Simulation summary

MgZn2In2O6 [R3m, no. 160] | MACE-MPA-0 (machine-learned potential) | C44 46.48 GPa | isotropic Poisson ratio (VRH) 0.335 | polycrystalline P-wave velocity 5.741 km s⁻¹ | speed of sound (shear waves, polycrystal) 2.862 km s⁻¹ | elastic Debye temperature θ_D 404.2 K
Au3Ag3Sn2 [P-6m2, no. 187] | SevenNet-l3i5 (machine-learned potential) | C44 11.08 GPa | isotropic Poisson ratio (VRH) 0.462
TiCuAl [P4/nmm, no. 129] | MACE-MPA-0 (machine-learned potential) | C44 97.83 GPa | isotropic Poisson ratio (VRH) 0.301 | polycrystalline P-wave velocity 6.336 km s⁻¹ | speed of sound (shear waves, polycrystal) 3.383 km s⁻¹ | elastic Debye temperature θ_D 460.0 K
BaLaNi2P2 [P-3m1, no. 164] | SevenNet-l3i5 (machine-learned potential) | C44 35.56 GPa | isotropic Poisson ratio (VRH) 0.336 | polycrystalline P-wave velocity 4.847 km s⁻¹ | speed of sound (shear waves, polycrystal) 2.411 km s⁻¹ | elastic Debye temperature θ_D 292.9 K